1. Zn15MgAg8B8O32 (I-4, no. 82): r²SCANh computed band gap with spin-orbit coupling 1.85 eV, density 6.20 g/cm³, energy above competing phases 49 meV/atom
2. NbNa16Rb8Sb7Se32 (I-42m, no. 121): HSEsol computed band gap with spin-orbit coupling 2.53 eV, density 3.75 g/cm³, energy above competing phases 3 meV/atom
3. Zn3Cd4Mg8CaS16 (I-4m2, no. 119): r²SCANh computed band gap with spin-orbit coupling 3.54 eV, density 3.14 g/cm³, energy above competing phases 53 meV/atom
4. Zn12Mg11SrSe24 (Pm, no. 6): HSEsol computed band gap with spin-orbit coupling 2.70 eV, density 4.29 g/cm³, energy above competing phases 51 meV/atom
5. YLu15O16Se8 (Cm, no. 8): r²SCANh computed band gap with spin-orbit coupling 2.94 eV, density 9.19 g/cm³, energy above competing phases 4 meV/atom
6. Y12Si5S28 (P3, no. 143): HSE computed band gap with spin-orbit coupling 2.48 eV [experiment: Y6Si2.5S14 (alloy, hexagonal, P63): band gap 2.4 eV]
7. Cd8Be8O15Se (C2): r²SCANh computed band gap with spin-orbit coupling 1.90 eV, density 6.19 g/cm³, energy above competing phases 206 meV/atom
8. TiK16Si7Se8S16 (Cm, no. 8): HSE computed band gap with spin-orbit coupling 2.95 eV
9. CaSn7Nb8O28 (C2): r²SCANh computed band gap with spin-orbit coupling 2.75 eV, density 5.51 g/cm³, energy above competing phases 116 meV/atom
10. Sn2Sb2Te5 (P-3m1, no. 164): HSE computed band gap with spin-orbit coupling 0.34 eV
11. Ni16GeSi15O48 (P1, no. 1): r²SCAN+U computed band gap with spin-orbit coupling 3.62 eV
12. Al8GaAg2LuS16 (I-4m2, no. 119): HSE computed band gap with spin-orbit coupling 2.80 eV, density 3.13 g/cm³, energy above competing phases 72 meV/atom